bare Si(100) in the p(2×2) buckled-dimer reconstruction, surface Si atom (bonded to 3 Si, and to Si of the adsorbate; 0.2 Å below the adsorbate-free surface's top heavy atom) beside reacted SiMe3F (split into C3H9Si (on Si) and F (on Si)), θ = 0.85 nm⁻²
functional: PBEsol ΔSCF on r2SCAN+rVV10 geometries
remark: its lab check passed, but had no case like this; other products may be lower
Si 2p3/2 XPS binding energy referred to the vacuum level of the surface before adsorption and calibrated to a single measured peak: 104.25 eV
Si 2p3/2 BE shift from the substrate signal: -0.09 eV